compound & symmetry & functional & result \\
\hline
YbNiGe (ytterbium nickel germanide) & Pnma & r2SCAN & electrons per atom (filled shells, Ge 4s) 1.2; band centre from the Fermi level (filled shells, Ge 4s) -8.92 eV; electrons per atom (filled shells, Ge 4p) 3.0; band centre from the Fermi level (filled shells, Ge 4p) -2.87 eV \\
LaScRh & P4/nmm & r2SCAN & electrons per atom (filled shells, Rh 4d) 8.3; band centre from the Fermi level (filled shells, Rh 4d) -2.76 eV \\
Nb5Se8 (niobium selenide) & C2/m & r2SCAN+rVV10 & electrons per atom (filled shells, Nb 4d) 4.2; band centre from the Fermi level (filled shells, Nb 4d) -2.71 eV; electrons per atom (filled shells, Se 4p) 4.3; band centre from the Fermi level (filled shells, Se 4p) -3.61 eV \\
Hf6In5Sb (hafnium indium antimonide) & Cmmm & r2SCAN & electrons per atom (filled shells, Hf 5d) 3.1; band centre from the Fermi level (filled shells, Hf 5d) -1.92 eV; electrons per atom (filled shells, In 5s) 1.0; band centre from the Fermi level (filled shells, In 5s) -6.38 eV; electrons per atom (filled shells, In 5p) 2.3; band centre from the Fermi level (filled shells, In 5p) -3.29 eV \\
RbHg5Br11 & C2/m & r2SCAN+rVV10 & electrons per atom (filled shells, Rb 4p) 6.0; band centre from the valence band top (filled shells, Rb 4p) -9.25 eV; electrons per atom (filled shells, Hg 5d) 9.9; band centre from the valence band top (filled shells, Hg 5d) -5.63 eV; electrons per atom (filled shells, Br 4p) 5.5; band centre from the valence band top (filled shells, Br 4p) -1.42 eV \\
Na4La3CeSe8 (sodium lanthanum cerium selenide) & R-3m & r2SCAN+rVV10 & electrons per atom (filled shells, La 5d) 1.8; electrons per atom (filled shells, La 4f) 0.2; band centre from the valence band top (filled shells, La 4f) -2.11 eV; electrons per atom (filled shells, Ce 5d) 1.7; electrons per atom (filled shells, Ce 4f) 1.2; band centre from the valence band top (filled shells, Ce 4f) -0.23 eV \\
In2Sn2Se5 & C2/m & r2SCAN+rVV10 & electrons per atom (filled shells, In 5s) 1.0; band centre from the valence band top (filled shells, In 5s) -7.04 eV; electrons per atom (filled shells, In 5p) 1.5; electrons per atom (filled shells, Sn 5s) 1.9; band centre from the valence band top (filled shells, Sn 5s) -6.04 eV; electrons per atom (filled shells, Sn 5p) 1.7 \\
BaInSb (barium indium antimonide) & Cm & r2SCAN+rVV10 & electrons per atom (filled shells, Ba 5p) 6.0; band centre from the valence band top (filled shells, Ba 5p) -13.69 eV; electrons per atom (filled shells, In 5s) 1.5; band centre from the valence band top (filled shells, In 5s) -4.53 eV; electrons per atom (filled shells, In 5p) 2.0; electrons per atom (filled shells, Sb 5s) 1.6 \\
RbBa3TaO6 & R-3c & r2SCAN & electrons per atom (filled shells, O 2p) 5.2; band centre from the valence band top (filled shells, O 2p) -1.29 eV \\
Ca9In4N (calcium indium nitride) & I4/m & r2SCAN & electrons per atom (filled shells, In 5s) 1.6; band centre from the Fermi level (filled shells, In 5s) -5.22 eV; electrons per atom (filled shells, In 5p) 3.4; band centre from the Fermi level (filled shells, In 5p) -1.09 eV; electrons per atom (filled shells, N 2p) 4.9; band centre from the Fermi level (filled shells, N 2p) -2.25 eV \\
Ta2VF12 (tantalum vanadium fluoride) & P-1 & r2SCAN+U+rVV10 & electrons per atom (filled shells, Ta 5d) 2.0; band centre from the valence band top (filled shells, Ta 5d) -7.78 eV; electrons per atom (filled shells, V 3d) 3.3; band centre from the valence band top (filled shells, V 3d) -0.68 eV; electrons per atom (filled shells, F 2p) 5.5; band centre from the valence band top (filled shells, F 2p) -6.37 eV \\
La6Ge2Si & Immm & r2SCAN & electrons per atom (filled shells, La 5d) 2.2; band centre from the Fermi level (filled shells, La 5d) -1.49 eV; electrons per atom (filled shells, La 4f) 0.1; band centre from the Fermi level (filled shells, La 4f) -1.21 eV; electrons per atom (filled shells, Ge 4s) 1.3; band centre from the Fermi level (filled shells, Ge 4s) -8.19 eV \\